Computed values

Formula & Space group & System & Method & Remark & Result \\
\hline
MgZn5S2Te4 & Cm & - & PBEsol & doubtful & static dielectric constant ε_0 10.5 \\
LiLuSTe & P3m1 & - & HISS & - & calculated direct band gap 3.933 eV; hole effective mass m_h* harmonically averaged over directions 0.354 mₑ; Hill shear modulus 19.41 GPa; Hill Young's modulus E_H 50.78 GPa; elastic constant C11 92.00 GPa; elastic constant C12 28.24 GPa \\
NaAg2AlF6 & R-3 & - & r2SCAN+rVV10 & - & ΔH_f -2.68 eV atom⁻¹ \\
BaV2P2 & I4/mmm & - & SOGGA11 & - & volume 20.6 Å^3/atom \\
magnesium metagermanate (MgGeO3) & P2_1/m & - & rVV10 & - & lowest optical phonon frequency at Γ (imaginary shown as negative) 83.70 cm^-1 \\
TaCu & Pnma & - & r2SCAN+SOC & - & volume 14.9 Å^3/atom \\
BaAl2C2 & P-3m1 & in the SrAl2C2 lattice & LDA & - & DOS within ~0.2 eV of E_F 0.247 states/eV per atom \\
RuZn2 & P4/mmm & - & PBEsol & without LO-TO splitting & maximum zone-center phonon frequency (no LO-TO splitting) 282 cm^-1 \\